Simulation summary

Crystal	Case	Method	Remark	Quadrupole coupling C_Q of ⁶⁷Zn [MHz]
a-InGaZnO$_4$ cooled at a rate of 270 × 10¹² K/s	Zn atom (bonded to 4 O; 3.72 Å from the defect) at an O vacancy holding one H (charge -1; as H on metal; the missing O was bonded to 2 In and 1 Ga; nearest metals Zn at 1.7 Å, In at 2.0 Å, In at 2.5 Å, Zn at 3.0 Å and Ga at 3.5 Å)	LAK on r²SCAN geometries	such values missed their lab check; a learned potential made the glass; it may ionize in a larger cell; metals trap two of the electrons, and in HSE06 such forms are almost never as stable as charge +1	-19.7